r²SCAN predicts that the (0 1 0) TiHfN surface (space group Cmmm) (Hf-terminated, with Ti2N2 beneath) has a workfunction of 3.58 eV.
HSE06 gives an Al vacancy defect in Al2ZnO4 spinel a ZPL position for electron capture by a center of charge -2 of 3.79 eV, a Franck-Condon shift dFC for capture of an electron by a center of charge -2 of 1.21 eV, a mean phonon energy ħω for electron capture at q = -2 of 70 meV, a lower bound on the Huang–Rhys factor S for electron capture in charge state -2 of 17.2, a classical nonradiative multiphonon (NMP) barrier for electron capture in charge state -2 of 1.38 eV and an emission maximum assuming radiative electron capture by a center of charge -2 of 2.58 eV.
r²SCAN gives the (1 0 0) Nb2O3 surface (space group C2/c) (O-terminated, with Nb beneath) a workfunction of 4.10 eV.
r2SCAN+rVV10 predicts that PbSnS2 (space group Pmc21) has a layer-to-layer distance in the crystal of 5.72 Å and a shortest interlayer contact of 3.35 Å.
HSE06 predicts that Si replacing vanadium in VYO4 (space group I41/amd) (remark: further charges may be stable) has a (-/0) level relative to the valence band maximum of 0.99 eV and a (-/0) level's depth below the conduction band minimum of 3.58 eV.
r2SCAN+rVV10 gives the (1 0 1) Ba2As surface (space group I4/mmm) (terminated by a half layer of Ba, with Ba and As beneath) an outward displacement of the outermost Ba atoms relative to the slab centre of 0.06 Å.
r²SCAN predicts that the (1 1 0) Cu2MgLa2 surface (space group P4/mbm) (terminated by a half layer of Mg, with La beneath) has an outward displacement of the outermost Mg atoms relative to the slab centre of -0.35 Å.
r²SCAN gives a neutral C vacancy defect in α-WC (in the carbon-rich limit) an E_f of 2.61 eV.